With DFT (PBEsol), we obtain for perovskite SrTiO3 with 2 Er for Ti and 1 O vacancy in 4 formula units (lowest arrangement found, stress-free, space group Pm, pseudocubic axes a ≤ b ≤ c) (remark: not checked against measurements) a lattice constant a of 4.023 Å, a lattice constant b of 4.033 Å, a lattice constant c of 4.192 Å, a volume per formula unit of 68.01 Å³, a mean bond angle at the anions that join octahedra of 154.5 degrees and a largest deviation of a cell angle from 90° of 0.2 degrees.
With ωB97X-D3(BJ), we obtain for an intermediate species in the vapor-phase reaction between IrCl(CO)3 and Si2H6 that yields Ir(SiH3)(CO)3 and SiH3Cl (singlet, whose only reacting bonds are the old Ir-Cl and the new Ir-Si, off the path) an entropy at 298 K and 1 bar relative to the separated reactants of -165.7 J/(mol K), a Ir-Si distance (additional bond between the two reactants) of 2.43 Å, a Ir-Si Mayer bond order (additional bond between the two reactants) of 0.67 and a total Hirshfeld charge on the first reactant's atoms of 0.12 e.
Calculations on Sn on Co's site in CoSi [P213] with r2SCAN + defect scattering theory (remark: not checked against measurements; only the initial slope, as a whole at.% may add far less; may not be converged with the cell's size) yield a residual resistivity in the dilute limit of 2830 μΩ cm per at.%.
Calculations on cation-codoped polar orthorhombic ZrO2 containing Y (12.5% of cation sites) and Mo (6.25% of cation sites) (fully relaxed, single Zr26Y4Mo2O64 SQS) with r2SCAN+rVV10 (remark: not checked against measurements; uncertain, as one strain is very soft) yield a Hill bulk modulus of 180 GPa and a Hill shear modulus of 93 GPa.
Calculations on bcc Mo Σ23 asymmetric GB (40.5°, (5 -14 3)/(-5 -13 6)) with an interstitial C atom (stability rank 17 (of 82 sites, from the most stable down) by ML interatomic potential, 0.66 solute atoms per nm² of area) with r2SCAN meta-GGA yield a shortest C-Mo distance of 2.04 Å, a Bader charge of the C solute of -1.45 e and a Voronoi volume of the C solute of 10.6 Å³.
With HSE06 on r2SCAN geometries, we obtain for the anti-phase boundary on the (110) plane in ZnTe [#216] (after in-plane rigid-body translation from the ideal structure, hole concentration 10×10²⁰ cm⁻³) (remark: not checked against measurements; the cell has little or no gap) a fault energy of 987 mJ/m².
Calculations on MoCl5 adsorbed on a full inhibitor layer of aniline (bound by aniline → C6H6N* + ½ H2; 2.0 per nm²), less one molecule per cell, on Co(0001) (clean surface) (supercell area of 1.47 nm²) with transition-state theory on rev-vdW-DF2//r2SCAN+rVV10 (remark: not checked against measurements; its electronic state is in doubt; with estimated vibrations) yield a Arrhenius activation energy of molecular desorption (400 °C) of 3.96 eV, a log10 of the rate constant of molecular desorption in s⁻¹ (250 °C) of -20.3, a log10 of the rate constant of molecular desorption in s⁻¹ (400 °C) of -11.7 and a log10 of the rate constant of molecular desorption in s⁻¹ (550 °C) of -6.4.
With transition-state theory on r2SCAN+rVV10, we obtain for the reaction O-H* + HfCp(NMe2)3 → O-Hf(C5H5)(NMe2)2* + HNMe2 (HfCp(NMe2)3 = (cyclopentadienyl)tris(dimethylamido)hafnium) at a full inhibitor layer of pivalic acid (bound by tBuCOOH + OH* → C5H9O2* + H2O; 2.8 per nm²), less one molecule per cell, on a-SiO2 slab with 4.1 surface OH per nm² (1.45 nm² supercell, gas pressure 10 Pa) (remark: not checked against measurements; an unconfirmed saddle; one patch of a glass that a learned potential made; the separated products may be too high; the slab has a lower form; with estimated vibrations) a log10 of the net rate per site in s⁻¹, ignoring competing reactions (150 °C) of -3.6, a log10 of the net rate per site in s⁻¹, ignoring competing reactions (250 °C) of -3.9 and a log10 of the net rate per site in s⁻¹, ignoring competing reactions (350 °C) of -4.0.
Calculations on the reaction CH3CH2CH2CH* → CH3CH2CH2C* + H* on W(110) with optB88-vdW//rev-vdW-DF2 (remark: not checked against measurements) yield a reaction energy (each species adsorbed separately) of -0.86 eV.
Calculations on the reaction Si-O + HF → Si-F + H-O of one molecule with one Si-O bond in non-crystalline silicon oxycarbide containing 9 atom % C but no H (simulation cell Si42C10O64) (one typical bond, r = 1.63 Å, θ(Si–O–Si) = 134°, nearest neighbors of attacked Si: 4 O, of leaving O: 2 Si) with r2SCAN+rVV10 (remark: this method missed its lab check on reaction energies; the glass is a bond-switching model; the attacked bond doesn't fully break) yield a reaction energy (from the free gas and the empty glass, negative if favourable) of 0.13 eV.
With r2SCAN on PBEsol geometries, we obtain for amorphous-phase Ru80Al20 (melt-and-quench method) (remark: one sample is partly crystalline; a learned potential made the glass) a rough share of the projected density of states at the Fermi level (on Ru) of 100 % and a rough share of the projected density of states at the Fermi level (on Al) of 0.0 %.
Calculations on the reaction WF6 → WF5* + F* at a full inhibitor layer of acetic acid (bound by AcOH → C2H3O2* + ½ H2; 5.6 per nm²) on bare TiN(100) (1.78 nm² cell) with rev-vdW-DF2//r2SCAN+rVV10 (remark: not checked against measurements; from a constrained structure, not a true saddle; other bonds change too; the inhibitors move aside, over an unknown barrier) yield a transition-state energy (relative to the separated reactants) of 0.21 eV and a shift of the transition-state energy by the inhibitor (inhibited less uninhibited surface, each at its best site) of 2.57 eV.
With rev-vdW-DF2, we obtain for CH3C(C)CH adsorbed on the Ru(10-15) surface a net Bader charge on the adsorbate of -0.76 e, a work function change on adsorption (one adsorbate per 1.35 nm²) of -0.25 eV and a highest harmonic wavenumber of the adsorbate of 3017 cm-1.
With r2SCAN+rVV10, we obtain for HfO2:Mg (Pca2₁, 3.12% cation-site substitution, 1.56% of O sites vacant for charge balance) (+2% biaxially strained (111) film, disorder represented by a single Hf31MgO63 SQS, concerted polarization flip, polar and spacer layers exchanging roles) (remark: not checked against measurements; another path to the same state is lower) a switching barrier of 64.6 meV per formula unit.
With RPBE, we obtain for regular Hf-O bonding site near the all-amorphous interface of HfO2 on InGaZn4O7 (1.7 Å into the amorphous HfO2 from interface 2, total charge 0, reaction: among the atoms of Hf-O + HF, a step that breaks In-F, Zn-F, Hf-O, Hf-O and O-H and forms Zn-O, O-H, Hf-F and Hf-F) (remark: one path at one site in one model; may include a change elsewhere in the stack; not checked against measurements) a reaction energy (final less initial state) of 1.11 eV.
With ωB97M-V//r2SCAN+rVV10, we obtain for the reaction Ru(tmm)(CO)3 → Ru(tmm)(CO)2* + CO (Ru(tmm)(CO)3 = tricarbonyl(trimethylenemethane)ruthenium) at a full inhibitor layer of trimethoxy(propyl)silane (bound by Si(nPr)(OMe)3 + H* → SiC5H13O2* + CH4O; 2.5 per nm²) on a-HfO2 slab with 6.7 surface OH per nm² (supercell area of 1.19 nm²) (remark: not checked against measurements; from a constrained structure, not a true saddle; one patch of a glass that a learned potential made) a transition-state energy (relative to the separated reactants) of 4.51 eV, an activation barrier (from the adsorbed state) of 5.10 eV and a shift of the transition-state energy by the inhibitor (inhibited less uninhibited surface, each at its best site) of 3.80 eV.
With RPBE, we obtain for the fcc Ir(111) / 6 atomic planes of Ta-terminated anti-CdI2-type Ta2N(0001) / fcc Ir(111) junction (layers named in order from the bottom, domain matching 9:7:9 in surface cells, strain within 0.2%, close-packed rows offset in azimuth by 19° then 19° relative to the preceding layer, two leads crystallographically aligned) (remark: the same calculation in r2SCAN missed its lab check; an idealized interface) a work of adhesion (between the Ta2N and the upper Ir) of 5.11 J/m².
Calculations on the gas-phase dissociative ionization e⁻ + acnac → CH3C(O)CHC(CH3)NCH2 + H⁺ + 2 e⁻ (parent molecule: the neutral radical of the 4-methylamino-3-penten-2-onato ligand) with CCSD(T)//ωB97X-D3(BJ) (remark: not checked against measurements) yield a thermochemical threshold energy at 0 K of 15.48 eV.
Calculations on La-substituted Pbca HfO2 (antipolar orthorhombic), La/(all cations) = 12.5%, compensating O vacancy site fraction = 3.12% (fully relaxed, single Hf28La4O62 SQS) with r2SCAN+rVV10 (remark: not checked against measurements) yield an energy relative to the polar Pca21 phase of -4.0 meV per formula unit.
Calculations on polar orthorhombic (Pca21) HfO2 with uncompensated vacancies on 3.12% of the O sites ((001) film at 0% biaxial strain, Hf32O62 cell, single domain, axis 1 the long one and 3 along the polarization as counted from fluorite) with DFT (PBEsol) (remark: not checked against measurements) yield an elastic constant C11 of 387 GPa, an elastic constant C22 of 383 GPa, an elastic constant C33 of 357 GPa, an elastic constant C23 of 124 GPa, an elastic constant C13 of 116 GPa and an elastic constant C12 of 152 GPa.
Calculations on the H⁻ + SiH2(OAc)⁺ ion-pair channel of gas-phase SiH3(OAc) under electron impact with B2GP-PLYP-D3(BJ)//ωB97X-D3(BJ) (remark: not checked against measurements) yield a thermochemical threshold energy at 0 K of 9.39 eV.
With r2SCAN meta-GGA, we obtain for an O vacancy with added S near the interface of amorphous Al2O3 on amorphous InGaZnO4 (0.7 Å into the amorphous InGaZnO4 from interface 2) (remark: one site in one model; not checked against measurements) a binding energy (positive if bound) relative to a free S atom (charge +1 before and after) of 4.31 eV and a binding energy (positive if bound) relative to a free S atom (charge 0 before and after) of 5.03 eV.
Calculations on MoO2Br2 adsorbed on a full inhibitor layer of (dimethylamino)trimethylsilane (bound by SiMe3(NMe2) + H* → SiC3H9* + C2H7N; 2.7 per nm²), less one molecule per cell, on a-Al2O3 slab with 7.2 surface OH per nm² (supercell area of 1.11 nm²) with rev-vdW-DF2//r2SCAN+rVV10 (remark: not checked against measurements; one patch of a glass that a learned potential made; the slab has a lower form) yield a molecular adsorption energy (negative if bound) of -1.22 eV.
Calculations on an O atom (bonded to 2 Ga and 1 Zn; 2.77 Å from the defect) at interstitial H (charge +1; as a hydroxyl; nearest metals Ga at 2.4 Å, Zn at 2.5 Å, Ga at 2.7 Å, Ga at 2.8 Å and Zn at 2.8 Å) in amorphous Ga-Zn mixed oxide with a molar Ga-to-Zn ratio of 2:1 with r2SCAN meta-GGA (remark: such values missed their lab check; a learned potential made the glass) yield a quadrupole coupling C_Q of ¹⁷O of 5.24 MHz and a field-gradient asymmetry η of 0.07.
With HSE06 hybrid DFT, we obtain for an O vacancy (V_O) in monoclinic ZrO2 (at the O site with 3 Zr neighbors (average distance 2.09 Å), spin moment 1 μB in the +1 charge state and 0 μB in the 0 charge state, with the 0 charge state in a metastable structure) (remark: such barriers missed their lab check, and real ones can be far lower) a classical capture barrier from the configuration-coordinate curves (electron capture at charge +1) of 0.03 eV and a Marcus capture barrier (electron capture at charge +1) of 0.02 eV.
With PBEsol on r2SCAN geometries, we obtain for B-site Ag (Ag_B) in TiB2 [#191] (remark: not checked against measurements; may not be converged with the cell's size) a solution energy (against bulk Ag and bulk B) of 7.29 eV.
With DFT (PBEsol), we obtain for Lu-doped rocksalt Al0.67Sc0.33N with 2.08% of the cation sites substituted (fully relaxed, single Al31Sc16LuN48 SQS) (remark: the same calculation in r2SCAN+rVV10 missed its lab check) an energy relative to the wurtzite phase of 29.5 meV per formula unit.
With r2SCAN + spin-orbit coupling, we obtain for phi-AgIn2 (remark: not checked against measurements) a ballistic conductance per area (across the (001) plane) of 0.797 ×10¹⁵ S/m², a ballistic conductance per area (across the (100) plane) of 0.791 ×10¹⁵ S/m², a ballistic conductance per area (across the (110) plane) of 0.729 ×10¹⁵ S/m², a ballistic conductance per area (across the (101) plane) of 0.764 ×10¹⁵ S/m², a ballistic conductance per area (across the (111) plane) of 0.780 ×10¹⁵ S/m² and a ballistic conductance per area (mean over all planes) of 0.775 ×10¹⁵ S/m².
Calculations on interstitial C near the interface of SiO2 on the polar faces of 4H-SiC (6.8 Å into the 4H-SiC from interface 1, the Si face, (0001), of 4H-SiC against SiO2, bonded to 1 C + 2 Si at charge +2, bonded to 1 C + 3 Si at charge -2) with HSE06 hybrid DFT (remark: one site in one model; this method missed its lab check) yield a transition level above valence band of 4H-SiC (+1/0) of 1.70 eV, a transition level below conduction band of 4H-SiC (+1/0) of 1.44 eV, a transition level above valence band of amorphous SiO2 (+1/0) of 3.77 eV, a transition level below conduction band of amorphous SiO2 (+1/0) of 3.70 eV, a transition level above valence band of 4H-SiC (0/-1) of 2.39 eV and a transition level below conduction band of 4H-SiC (0/-1) of 0.75 eV.
Calculations on Hf0.5Zr0.5O2:Sb (Pca2₁, 18.8% cation-site substitution, 4.69% of O sites vacant for charge balance) (mechanically free, single Hf13Zr13Sb6O61 SQS, monodomain, long axis as 1, polarization as 3, sign of P taken from the fluorite reference) with r2SCAN meta-GGA (remark: not checked against measurements; uncertain, as one strain is very soft) yield a piezoelectric constant d33 of -1.3 pm/V, a piezoelectric constant d31 of -7.2 pm/V, a piezoelectric constant d32 of -2.3 pm/V, a piezoelectric constant d15 of -11.4 pm/V and a piezoelectric constant d24 of 4.9 pm/V.
With PBEsol (partly with r2SCAN force constants) + T-matrix and Boltzmann transport, we obtain for N on O's site in wurtzite BeO [P63mc] (charge -1, no free-carrier scattering, 1e20 defects/cm³) (remark: the same calculation in r2SCAN missed its lab check on dopants that give free carriers; the defect's scattering is probably a little low; the change in the bonds probably reaches beyond the atoms calculated) a mean phonon-defect scattering rate from the force-constant change alone (3 THz) of 0.034 ns⁻¹, a mean phonon-defect scattering rate from the force-constant change alone (4 THz) of 0.14 ns⁻¹, a mean phonon-defect scattering rate from the force-constant change alone (6 THz) of 0.98 ns⁻¹, a mean phonon-defect scattering rate from the force-constant change alone (8 THz) of 3.9 ns⁻¹, a mean phonon-defect scattering rate from the force-constant change alone (12 THz) of 23 ns⁻¹ and a mean phonon-defect scattering rate from the force-constant change alone (16 THz) of 22 ns⁻¹.
Calculations on a Zn atom (neighbours O at 1.87, 2.03 and 2.24 Å; H at 1.60 Å; nearest metal Ga at 2.69 Å; 1.6 Å from the defect) at interstitial H (charge -1; as H on metal; nearest metals Zn at 1.6 Å, Zn at 1.7 Å, Zn at 2.9 Å, Ga at 3.2 Å and In at 3.5 Å) in amorphous In-Ga-Zn oxide (In:Ga:Zn = 1:1:4) with r2SCAN ΔSCF (remark: not checked against measurements; a learned potential made the glass; usually not the lowest form at this charge; includes a lasting rearrangement of the glass; without the cell's charged background, about 0.2 eV higher per unit of positive charge) yield a core-level Zn 2p binding-energy shift (relative to its element's mean in the defect-free film) of 0.38 eV.